At the hybrid DFT (HSE06) level, the (11-20) surface of Zn5Se4S (space group R3m) (ending in Zn5Se4S over Zn5Se4S, from the bulk band edges) shows an ionization potential (IP) of 6.29 eV.
According to DFT (r2SCAN), the (010) surface of RhSiTe (space group P21/c) (ending in Si over Te, from the bulk band edges) has an ionization potential (IP) of 5.38 eV.
At the hybrid DFT (HSE06) level, orthorhombic CsErSiS4 (010) (space group P212121, orthorhombic) (outermost layer a half layer of S, subsurface S, from the bulk band edges) (remark: 4f levels left out) shows an ionization potential (IP) of 6.59 eV.
According to hybrid DFT (HSE06), cubic Tl4SrMn3F12 (100) (space group Im-3m, cubic) (outermost layer F, subsurface Tl4F2, from the bulk band edges) has an ionization potential (IP) of 5.45 eV.
At the DFT (r2SCAN) level, a (110) slab of monoclinic Ba5Ru2O9(O2) (space group C2/c, monoclinic) (outermost layer Ba (out of Ba3Ru2), subsurface O, a half layer of O, 2 O, Ba2Ru2 (out of Ba3Ru2) and 2 O, from the bulk band edges) shows an ionization potential (IP) of 3.37 eV.
According to hybrid DFT (HSE06), triclinic Sr4Hf3SnO12 (001) (space group P-1, triclinic) (outermost layer Sr2O2, subsurface 2 O and HfSn, from the bulk band edges) has an ionization potential (IP) of 5.16 eV.
At the DFT (r2SCAN) level, a (010) slab of orthorhombic potassium cuprate(III) (space group Cmcm, orthorhombic) (outermost layer K, subsurface 2 O, from the bulk band edges) shows an ionization potential (IP) of 3.18 eV.
At the DFT (r2SCAN) level, the (21-30) surface of BaBAsO5 (space group P3121) (ending in O (out of BaAsO) over O, BaAs (out of Ba2BAs2O), O, O (out of BO2), O (out of BaAsO), O, BaBAs (out of Ba2BAs2O), BO (out of BO2), 2 O, O, O, O, O, BO (out of BO2) and BaAsO, from the bulk band edges) shows an ionization potential (IP) of 7.17 eV.
At the hybrid DFT (HSE06) level, monoclinic Mg2Mn(PO4)2 (13-1) (space group P21/c, monoclinic) (outermost layer O, subsurface O, O and O, from the bulk band edges) shows an ionization potential (IP) of 7.19 eV.
According to hybrid DFT (HSE06), orthorhombic HgZn3Te4 (100) (space group Pmn21, orthorhombic) (outermost layer Te, subsurface 2 Zn, from the bulk band edges) has an ionization potential (IP) of 5.43 eV.
At the hybrid DFT (HSE06) level, double perovskite Sr2CrNbO6 (100) (outermost layer CrNbO4, subsurface Sr2O2, from the bulk band edges) shows an ionization potential (IP) of 5.91 eV.
According to hybrid DFT (HSE06), monoclinic Sr2FeRuO6 (20-1) (space group C2/m, monoclinic) (outermost layer a half layer of Fe, subsurface SrO2, from the bulk band edges) has an ionization potential (IP) of 4.87 eV.
According to hybrid DFT (HSE06), LT-TiPtGe (100) (outermost layer a half layer of Pt, subsurface TiGe, from the bulk band edges) has an ionization potential (IP) of 4.96 eV.
At the hybrid DFT (HSE06) level, the (103) surface of HfZrO4 (space group I41md) (ending in 2 O over HfZr (out of Hf3Zr), 2 O, 2 O and 2 O, from the bulk band edges) shows an ionization potential (IP) of 9.02 eV.
At the hybrid DFT (HSE06) level, the (10-11) surface of Ba3MnNb2O9 (space group P-3m1) (ending in half a plane of MnO2 over BaO, from the bulk band edges) shows an ionization potential (IP) of 4.69 eV.
According to DFT (r2SCAN), the (112) surface of KAgF4 (space group I4/mcm) (ending in F over 2 F, from the bulk band edges) has an ionization potential (IP) of 8.69 eV.